Computed values

Fe5AlSi4 (P4/mmm) by PBEsol → bulk modulus 243 GPa
cubic Ba₂AlBiO₆ (#225) by SG4 → bulk modulus 140 GPa
Pt3AgCu8 (C2/m) by EAM (force field) → bulk modulus 139 GPa
tetragonal Ti₂WRu (#123) by PBEsol → bulk modulus 219 GPa
orthorhombic Ag₂SnS₂Te (#36) by SevenNet-0 (machine-learned potential) → bulk modulus 45 GPa
orthorhombic ordered Sn₀.₇₅Si₀.₂₅O₂ (#71) by rigid-ion Morse (force field) → bulk modulus 226 GPa
Ba2ZnNAs (P21/m) by PBEsol → bulk modulus 47 GPa
cubic Li₂Cu₆ZrTiTe₈ (#216) by PET-MAD-S 1.6 (machine-learned potential) → bulk modulus 39 GPa